amorphous Si3N4 surface with 4.3 NH2 nm⁻² and 4.3 NH nm⁻², H2O adsorbed on a full inhibitor layer of benzotriazole (bound by benzotriazole + NH2* → C6H4N3* + NH3; 3.4 per nm²), 1.16 nm² cell | transition-state theory on ωB97M-V//r²SCAN+rVV10 (remark: r2SCAN+rVV10 missed its lab check on layers' densities and losses; one patch of a glass that a learned potential made; the slab has a lower form) | Arrhenius activation energy E_a,des for desorption of the intact molecule, T = 250 °C 0.48 eV | log10[k_des,mol (s⁻¹)] at 150 °C 9.9 | log10[k_des,mol (s⁻¹)] at 250 °C 11.1 | log10[k_des,mol (s⁻¹)] at 350 °C 11.8 | log10[k_des,mol (s⁻¹)] at 450 °C 12.3
initially bare TiN(100), then modified (N replaced by O: 8.4 per nm²), recoil ejection of Ti from the surface, kick along the outward normal to the Ti atom, which has 2 Ti-N and 3 Ti-O bonds to the surface and lies 0.36 Å below the highest atom, 0.71 nm² cell at 0 K | r2SCAN | mean length of its Ti-N bonds to the surface (before the kick) 2.01 Å | mean length of its Ti-O bonds to the surface (before the kick) 2.16 Å | q(Ti) of the kicked atom (Bader partitioning, before recoil) 1.64 e | mean Bader charge on the bonded N neighbors before the kick -1.81 e | mean Bader charge on the bonded O neighbors before the kick -1.44 e
clean ruthenium (0001) surface, reaction HfCl4 → HfCl3* + Cl* at a full inhibitor layer of trimethoxy(propyl)silane (bound by Si(nPr)(OMe)3 → SiC6H15O3* + ½ H2; 1.9 per nm²), less one molecule per cell,, 1.57 nm² cell, gas at 10 Pa | transition-state theory on r²SCAN+rVV10 (remark: not checked against measurements; with estimated vibrations) | Arrhenius activation energy at 250 °C, relative to the adsorbed state 0.35 eV | log10 of the forward prefactor in s⁻¹ at 250 °C, with the adsorbed state as the initial state 13.1 | common logarithm of the forward reaction rate coefficient (per second, from the adsorbed state) at 250 °C 9.7 | log10(k_rev/s⁻¹) at 250 °C 11.9 | log10(forward TOF / s⁻¹) at 250 °C, without the back reaction 4.1
aqueous cleavage of the Si-O bond of SiF2-O in the ring SiF2O(SiH2O) (a cluster model of strained SiO2) by F⁻, 3 further explicit waters, etchant at 1 mol/L, an alternative to the lowest path found, associative path | r²SCAN-D4/SMD//B3LYP-D4 (remark: this method missed its lab check; rough, as a constrained structure stands in for a saddle) | effective activation Gibbs energy at 25 °C (maximum rise above the lowest preceding minimum, reactants included) 41.3 kJ mol⁻¹